First-principles data

## an O vacancy near the interface of SiO2 on the polar faces of 4H-SiC, 5.6 Å into the amorphous SiO2 from interface 2, the C face, (000-1), of 4H-SiC against SiO2, total charge 0, reaction: Si-Si + H2 → Si-H + H-Si
RPBE results
remark: one path at one site in one model; not checked against measurements
activation energy of the forward reaction: 2.64 eV
energy of the transition state relative to the final state: 2.65 eV
energy difference between final and initial states, E_f − E_i: -0.01 eV

## regular Si–O bond, near-interface, SiO2 on Si0.5Ge0.5(001), strained to Si, 0.6 Å into the Si0.5Ge0.5 from interface 1, total charge 0, reaction: Si-O + NH3 → Si-NH2 + H-O
HSE06 results
remark: one path at one site in one model; the bonds that change differ from those named; not checked against measurements
activation energy of the forward reaction: 1.68 eV
energy of the transition state relative to the final state: 0.25 eV
energy difference between final and initial states, E_f − E_i: 1.43 eV